DFT results

interstitial oxygen in amorphous indium gallium zinc oxide (In:Ga:Zn = 1:4:1), at a site where it rests at charge 0 as a peroxide ion, with O bonded to Ga at 1.90 Å, Zn at 2.00 Å, and O bonded to Ga at 2.00 Å, Ga at 2.18 Å | DD-PBE0 (remark: a learned potential made the glass; not checked against measurements, and a related check on crystals missed; a single hole may be bound too weakly; one site in one model) | effective correlation energy U_eff 0.21 eV
C vacancy near the SiO₂/4H-SiC interface, with SiO₂ on both polar faces, 6.4 Å into the 4H-SiC from interface 1, the Si face, (0001), of 4H-SiC against SiO2, at a site bonded to 4 Si | TASK (remark: one site in one model; the same calculation in HSE06 missed its lab check) | U_eff (q = +1) 0.08 eV | U_eff (q = 0) 1.06 eV | U_eff (q = -1) -0.05 eV
vacant N site near the junction of Si₄O₅N₂ with the (001) surface of Si, 3.4 Å into the amorphous Si4O5N2 from interface 1, at a site bonded to 3 Si | TASK (remark: one site in one model; the defect moves or rebonds away from this site; includes a wider rearrangement of the stack; the same calculation in HSE06 missed its lab check) | U_eff (q = 0) 0.52 eV
O vacancy near the interface of a SiO₂ layer on the polar faces of GaN, 5.8 Å into the amorphous SiO2 from interface 1, the Ga face, (0001), of GaN against SiO2, at a site bonded to 2 Si | HISS (remark: one site in one model; includes a wider rearrangement of the stack; not converged with the cell's size; the same calculation in HSE06 missed its lab check) | U_eff (q = +1) -1.88 eV
interstitial O₂ molecule in 1:1:4 amorphous In-Ga-Zn oxide (ratio In:Ga:Zn), mean over sites beside voids | HSE06 (remark: a learned potential made the glass; not checked against measurements, and a related check on crystals missed) | effective correlation energy U_eff 0.50 eV
N on O's site in amorphous In-Ga oxide (In:Ga = 1:5), at an O site originally bonded to Ga at 1.85 Å, Ga at 1.90 Å, Ga at 1.91 Å | DD-PBE0 (remark: a learned potential made the glass; not checked against measurements, and a related check on crystals missed; a single hole may be bound too weakly; one site in one model) | effective correlation energy U_eff -0.51 eV
V_O near the Al₂O₃/Al₀.₂₅Ga₀.₇₅N(0001) interface, 2.7 Å into the amorphous Al2O3 from interface 1, the Ga face, (0001), of Al0.25Ga0.75N against Al2O3, at a site bonded to 4 Al | TASK (remark: one site in one model; includes a wider rearrangement of the stack; not converged with the cell's size; a lower structure may be missing; the same calculation in HSE06 missed its lab check) | U_eff (q = +1) -1.34 eV
molecular O₂ interstitial defect in amorphous GaZnO (Ga/Zn = 1/1), at a site beside a void where it rests at charge 0 as a triplet O2 molecule, with O bonded to no metal, and O bonded to Zn at 2.39 Å | DD-PBE0 (remark: a learned potential made the glass; not checked against measurements, and a related check on crystals missed; one site in one model) | effective correlation energy U_eff -0.28 eV
an N dangling bond (backed by two Si) near the interface of Si3N4 on Si(111), 0.8 Å into the amorphous Si3N4 from interface 1 | HISS (remark: one site in one model; a nearby site is lower; a lower state of another sort isn't counted; the same calculation in HSE06 missed its lab check) | U_eff (q = 0) 0.91 eV
H_i point defect near the interface of a-Al₂O₃ on a-InGaZnO₄, 2.1 Å into the amorphous InGaZnO4 from interface 1, bonded to 1 O at charge +1, bonded to 1 Zn at charge -1 | HSE06 (remark: one site in one model; this method missed its lab check) | U_eff (q = 0) -4.36 eV
N on O's site in amorphous In-Zn oxide (In:Zn = 1:3), at an O site originally bonded to Zn at 1.95 Å, Zn at 2.00 Å, Zn at 2.03 Å, In at 2.05 Å | DD-PBE0 (remark: a learned potential made the glass; not checked against measurements, and a related check on crystals missed; a single hole may be bound too weakly; one site in one model) | effective correlation energy U_eff -0.49 eV
N on O's site in amorphous InGaZnO4 (cooled at 270 K/ps), at an O site originally bonded to Ga at 1.84 Å, Zn at 1.98 Å, Zn at 2.15 Å, In at 2.20 Å | HSE06 (relaxed in HSE06) (remark: a learned potential made the glass; not checked against measurements, and a related check on crystals missed; one site in one model) | effective correlation energy U_eff 0.27 eV
interstitial oxygen in amorphous indium gallium zinc oxide (In:Ga:Zn = 3:2:1), at a site where it rests at charge 0 as a peroxide ion, with O bonded to In at 2.14 Å, In at 2.14 Å, and O bonded to Zn at 1.96 Å, In at 2.24 Å, Zn at 2.30 Å | HSE06 (relaxed in HSE06) (remark: a learned potential made the glass; not checked against measurements, and a related check on crystals missed; one site in one model) | effective correlation energy U_eff -0.14 eV
N_O defect in a-In-Ga-Zn-O with a cation ratio of In:Ga:Zn = 1:2:1, at an O site originally bonded to Ga at 1.84 Å, Zn at 1.92 Å, In at 2.10 Å | HSE06 (relaxed in HSE06) (remark: a learned potential made the glass; not checked against measurements, and a related check on crystals missed; one site in one model; includes a lasting rearrangement of the glass) | effective correlation energy U_eff 1.07 eV
H interstitial near the SiO₂/Si(001) interface (model 2), 0.1 Å into the Si from interface 2, bonded to 2 Si at charge +1, bonded to 1 Si at charge -1 | HSE06 (remark: one site in one model; includes a wider rearrangement of the stack; its depth differs with its charge; this method missed its lab check) | U_eff (q = 0) 0.10 eV
O interstitial in an amorphous In-Zn mixed oxide (In:Zn = 1:5 by moles of metal), mean over sites | HSE06 (relaxed in HSE06) (remark: a learned potential made the glass; not checked against measurements, and a related check on crystals missed) | effective correlation energy U_eff -0.83 eV
N_O defect in a-In-Ga-Zn-O with a cation ratio of In:Ga:Zn = 2:2:1, at an O site originally bonded to Ga at 1.79 Å, In at 2.10 Å, In at 2.12 Å | HSE06 (relaxed in HSE06) (remark: a learned potential made the glass; not checked against measurements, and a related check on crystals missed; one site in one model) | effective correlation energy U_eff 1.17 eV
N_O in amorphous In-Ga oxide (In:Ga = 1:1), at an O site originally bonded to Ga at 2.02 Å, In at 2.09 Å, In at 2.17 Å, In at 2.33 Å | HSE06 (relaxed in HSE06) (remark: a learned potential made the glass; not checked against measurements, and a related check on crystals missed; one site in one model) | effective correlation energy U_eff -0.54 eV
a Si vacancy near the interface of pseudomorphic Si0.75Ge0.25 on Si(001), 3.4 Å into the Si from interface 1, at a site bonded to 4 Si | HISS (remark: one site in one model; a nearby site is lower; a lower state of another sort isn't counted; the same calculation in HSE06 missed its lab check) | U_eff (q = +1) 0.29 eV | U_eff (q = 0) 0.40 eV | U_eff (q = -1) 0.33 eV
an N vacancy near the interface of Si3N4 on the polar faces of Al0.25Ga0.75N, 1.4 Å into the amorphous Si3N4 from interface 2, the N face, (000-1), of Al0.25Ga0.75N against Si3N4, at a site bonded to 3 Si | TASK (remark: one site in one model; not converged with the cell's size; the same calculation in HSE06 missed its lab check) | U_eff (q = 0) -1.21 eV
H_i point defect near the interface of a-ZrO₂ on a-Al₂O₃, 2.8 Å into the amorphous ZrO2 from interface 1, bonded to 1 O at charge +1, bonded to 2 Zr at charge -1 | TASK (remark: one site in one model; the H stays a proton, with its electrons on the stack's own atoms; its depth differs with its charge; the same calculation in HSE06 missed its lab check) | U_eff (q = 0) -1.48 eV
interstitial O₂ molecule in 2:1:2 amorphous In-Ga-Zn oxide (ratio In:Ga:Zn), at a site beside a void where it rests at charge 0 as a triplet O2 molecule, with O bonded to no metal, and O bonded to no metal | HISS (remark: a learned potential made the glass; not checked against measurements, and a related check on crystals missed; one site in one model) | effective correlation energy U_eff 0.55 eV
O vacancy near the interface of SiO₂ on Si₀.₇₅Ge₀.₂₅(001) strained to Si, 4.5 Å into the amorphous SiO2 from interface 2, at a site bonded to 2 Si | TASK (remark: one site in one model; not converged with the cell's size; the same calculation in HSE06 missed its lab check) | U_eff (q = +1) -2.20 eV
interstitial O in amorphous In-Ga-Zn oxide (In:Ga:Zn = 3:1:1), at a site where it rests at charge 0 as a peroxide ion, with O bonded to Ga at 1.97 Å, In at 2.19 Å, and O bonded to Zn at 2.01 Å, In at 2.20 Å | HSE06 (remark: a learned potential made the glass; not checked against measurements, and a related check on crystals missed; a single hole may be bound too weakly; one site in one model; a lower form of another sort isn't counted) | effective correlation energy U_eff -1.40 eV